compound	symmetry	case	theory	result
monoclinic TiSiO4	No. 5	+1.5% biaxial strain in the (001) plane	DFT (PBE)	length of lattice vector a 5.728 Å; b-axis lattice constant 9.922 Å; c lattice constant 9.020 Å; crystallographic density Dx 1.813 g/cc; mean distance to the closest neighbouring atom 1.685 Å; minimum distance from Ti to its nearest neighbors 1.812 Å
hexagonal NbCrGe	No. 189	+1.5% uniaxial strain along [0001]	DFT (PBEsol)	electronic DOS in a window of about ±0.2 eV centered on the Fermi energy 0.589 states/eV per atom; strain energy 1.593 meV atom⁻¹; σ (uniaxial, tension positive) 2.409 GPa